First-principles data

SiAs4Se8 (#5); r2SCAN+rVV10; modulus of rigidity 4 GPa; Young's modulus (Y) 11 GPa
SnY3Se2 (#15); r2SCAN meta-GGA; modulus of rigidity 44 GPa; Young's modulus (Y) 109 GPa
Zn4OSe3 (#215); r2SCAN meta-GGA; modulus of rigidity 31 GPa; Young's modulus (Y) 83 GPa
double perovskite strontium nickel tungstate (#87); r2SCAN meta-GGA; modulus of rigidity 60 GPa; Young's modulus (Y) 159 GPa
AgCuLa2 (#38); r2SCAN meta-GGA; modulus of rigidity 10 GPa; Young's modulus (Y) 29 GPa
Hf8C3N2 (#12); r2SCAN meta-GGA; modulus of rigidity 106 GPa; Young's modulus (Y) 267 GPa
YNa3Si6O15 (#12); r2SCAN meta-GGA; modulus of rigidity 38 GPa; Young's modulus (Y) 98 GPa
TaBa2S4 (#139); r2SCAN+rVV10; modulus of rigidity 36 GPa; Young's modulus (Y) 92 GPa
Sc4AsSe3 (#166); r2SCAN meta-GGA; modulus of rigidity 51 GPa; Young's modulus (Y) 128 GPa
AlAg2Sc (#225); r2SCAN meta-GGA; modulus of rigidity 33 GPa; Young's modulus (Y) 90 GPa
rubidium difluorophosphate (#62); DFT (PBEsol); modulus of rigidity 6 GPa; Young's modulus (Y) 16 GPa
Hf3Sr2O8 (#12); r2SCAN meta-GGA; modulus of rigidity 51 GPa; Young's modulus (Y) 134 GPa